Computed values

Task: estimate the r²SCAN+rVV10 result for Rb3Bi2NpS6 (C2/m).
Answer: hole effective mass at 20° from the normal to the ab plane 24 m0 and effective mass of holes at 20° to the a-axis 40 m0

Q: What does r2SCAN meta-GGA give for RbClF2 (P63/mmc)?
A: The m* of holes parallel to the (001) plane is 10 m0 and the hole effective mass along [001] is 4.8 m0.